First-principles data

r²SCAN run on CEu₂N₂O₂ (P3̄m1) finished: N(EF) = 0.24 per eV per atom
r2SCAN+rVV10 shifted to the HSE06 gap run on K₂MnSe₂ (Ibam) finished: absorption threshold for vertical transitions at α = 1 μm⁻¹ = 3.46 eV, calculated absorption onset energy minus bandgap = 0.18 eV, absorption threshold for vertical transitions at α = 10 μm⁻¹ = 3.78 eV, α_direct at λ = 589 nm = 0.00 per μm, ideal solar cell efficiency for a 0.5 μm thick absorber with direct absorption only = 1.4 %
r²SCAN run on La₂Pd₉Sr (R3̄m) finished: ħω_p = 2.47 eV, √⟨v_F²⟩ = 3.36 ×10⁵ m/s, resistivity–mean free path product (ρλ) = 30.4 ×10⁻¹⁶ Ω m², ωp,min = 1.45 eV, maximum Drude plasma frequency = 2.84 eV, ρλ along the most favorable axis = 23.7 ×10⁻¹⁶ Ω m²
r²SCAN run on Y2PtAu (Fm-3m) finished: heat of formation = -1.09 eV/atom
r²SCAN run on Ag₄Au₃Zn₄ (Imm2) finished: heat of formation = -0.11 eV/atom
r²SCAN run on NiS₃TlU (Cmcm) finished: magnetization = 0.083 T, spin polarization at EF = 100 %
r²SCAN run on PdPt₅Zn₂ (Pbam) finished: N(EF) = 0.98 per eV per atom
r2SCAN+U+rVV10 run on Rb2LiCoBr6 (P-3m1) finished: magnitude of CQ(Li) = 0.026 MHz, position of the highest-frequency peak in the lithium NQR spectrum = 0.013 MHz, principal component of the electric field gradient at the cobalt site = -16.2 ×10²¹ V/m², η of the EFG at Co = 0.16, magnitude of CQ(Co) = 164 MHz, position of the highest-frequency peak in the cobalt NQR spectrum = 35.1 MHz
r2SCAN+rVV10 run on Na₂Np₃RbS₈ (Cm) finished: valence band effective density of states Nv at 300 K = 3.3e+20 cm^-3, separation of the two highest valence bands in the VBM spin channel = 0.00 eV, ΔE to VB top of opposite spin = 0.59 eV
r²SCAN run on GeSn₂Y (P4/mmm) finished: yttrium 4d occupation number per atom = 2.2, barycentre of the filled part of the Y 4d band referenced to the Fermi energy = -3.13 eV, tin 5s occupation number per atom = 1.5, barycentre of the filled part of the Sn 5s band referenced to the Fermi energy = -7.26 eV, tin 5p occupation number per atom = 2.5, barycentre of the filled part of the Sn 5p band referenced to the Fermi energy = -3.48 eV
HSE06 run on CaAlB3O7 (Cmme) finished: calculated energy band gap = 7.26 eV
r²SCAN run on AgPdZn₆ (P6̄m2) finished: interband imaginary permittivity ε″ at 0.5 eV = 76, interband imaginary permittivity ε″ at 0.75 eV = 21, interband imaginary permittivity ε″ at 1 eV = 12, interband imaginary permittivity ε″ at 1.25 eV = 8.3, interband imaginary permittivity ε″ at 1.5 eV = 6.3, interband imaginary permittivity ε″ at 2 eV = 4.6